First-principles data

manganese iron boride Mn2FeB2 (space group Cmmm, No. 65) by r²SCAN => real part of the dielectric function at 633 nm -5.3, imaginary dielectric function ε2(633 nm) 21
Sr-Pd-Zn compound SrPd2Zn3 (space group P6/mmm, No. 191) by r²SCAN => Sr-4d N(EF) per eV per Sr atom 0.64, Pd-4d N(EF) per eV per Pd atom 0.18, Zn-3d N(EF) per eV per Zn atom 0.009
Ba2CuZnMn2F14 (space group C2/c) by r2SCAN+U => number of 3d electrons per manganese atom in filled states 4.8, occupied Mn 3d band center relative to the valence band maximum -3.71 eV, number of 2p electrons per fluorine atom in filled states 5.7, occupied F 2p band center relative to the valence band maximum -3.69 eV
Ni-Pd-Ga compound NiPdGa (space group Pnma, No. 62) by r²SCAN => shortest Ni–Ga bond length 2.39 Å, shortest Pd–Ga bond length 2.55 Å